Calculated properties

With MACE-MPA-0 (machine-learned potential), we obtain for CoNi5Si6Zr (space group Cmm2) a volume per atom of 12 Å³ per atom. Calculations on Sb2Sc2Se3Te3 (space group Cm) with PET-OMAD-S+D3(BJ) (machine-learned potential) yield a volume per atom of 25 Å³ per atom. Calculations on Cu4Ge2Ti3 (space group P-62m) with PBEsol yield a volume per atom of 14 Å³ per atom. With r2SCAN, we obtain for PtRuScSn (space group I-4m2) a volume per atom of 17 Å³ per atom. With r2SCAN, we obtain for In3MgSr4 (space group R-3m) a volume per atom of 34 Å³ per atom. Calculations on FeOsSnZr (space group P-43m) with HISS yield a volume per atom of 16 Å³ per atom. With r2SCAN+rVV10, we obtain for Cd2GeP4Si (space group I-4) a volume per atom of 22 Å³ per atom. With PBEsol, we obtain for PdPt4Te (space group Cm) a volume per atom of 16 Å³ per atom. With HSE06+D3, we obtain for SnPt2O6 (space group C2/m) a volume per atom of 12 Å³ per atom. Calculations on SScSe (space group C2/m) with PET-OMAD-S (machine-learned potential) yield a volume per atom of 21 Å³ per atom. With r2SCAN+D3(BJ), we obtain for La5Ag3 (space group P4/mmm) a volume per atom of 29 Å³ per atom. With r2SCAN+D3(BJ), we obtain for CaCdV2O7 (space group C2) a volume per atom of 14 Å³ per atom.